First-principles data

Calculations on the N–vacancy complex (N(i)–V(Al)) in Al3Y (P6_3/mmc) (in a hole beside the vacant site) with PBEsol (remark: not checked against measurements) yield a formation energy above that of the most favorable N site, at the Al-rich extreme where the formation energy of a native defect falls to zero of 1.93 eV, a formation energy above that of the most favorable N site, at the Y-rich extreme where the formation energy of a native defect falls to zero of 0.92 eV and a ΔEf relative to the most stable N site (midpoint chemical potentials) of 1.43 eV. Calculations on the N–vacancy complex (N(i)–V(Al)) in Al2Ti (Cmmm) (vacancy on the 2b Al site, with the a axis shorter than b) with r2SCAN (remark: not checked against measurements) yield a formation energy above that of the most favorable N site, at the Al-rich extreme where the formation energy of a native defect falls to zero of 1.57 eV, a formation energy above that of the most favorable N site, at the Ti-rich extreme where the formation energy of a native defect falls to zero of 0.80 eV and a ΔEf relative to the most stable N site (midpoint chemical potentials) of 1.18 eV. Calculations on interstitial N next to a vacancy of Al in Al3Hf (I4/mmm) (vacancy on the 4d Al site, in a hole beside the vacant site, D022 structure) with PBEsol (remark: not checked against measurements) yield a formation energy above that of the most favorable N site, at the Al-rich extreme where the formation energy of a native defect falls to zero of 2.08 eV, a formation energy above that of the most favorable N site, at the Hf-rich extreme where the formation energy of a native defect falls to zero of 1.34 eV and a ΔEf relative to the most stable N site (midpoint chemical potentials) of 1.71 eV. Calculations on the N–vacancy complex (N(i)–V(Al)) in Al5W (P6_322) (vacancy on the 6g Al site) with r2SCAN (remark: not checked against measurements; probably only metastable against splitting into two defects) yield a formation energy above that of the most favorable N site, at the Al-rich extreme where the formation energy of a native defect falls to zero of 2.16 eV, a formation energy above that of the most favorable N site, at the W-rich extreme where the formation energy of a native defect falls to zero of 1.63 eV and a ΔEf relative to the most stable N site (midpoint chemical potentials) of 1.90 eV. Calculations on interstitial N next to a vacancy of Zr in Zr3Al (Pm-3m) with PBEsol (remark: not checked against measurements) yield a formation energy above that of the most favorable N site, at the Zr-rich extreme where the formation energy of a native defect falls to zero of 2.44 eV, a formation energy above that of the most favorable N site, at the Al-rich extreme where the formation energy of a native defect falls to zero of 2.00 eV and a ΔEf relative to the most stable N site (midpoint chemical potentials) of 2.22 eV. Calculations on the N–vacancy complex (N(i)–V(Zr)) in ZrSi (Cmcm) with PBEsol (remark: not checked against measurements) yield a formation energy above that of the most favorable N site, at the Zr-rich extreme where the formation energy of a native defect falls to zero of 6.60 eV, a formation energy above that of the most favorable N site, at the Si-rich extreme where the formation energy of a native defect falls to zero of 0.47 eV and a ΔEf relative to the most stable N site (midpoint chemical potentials) of 2.71 eV.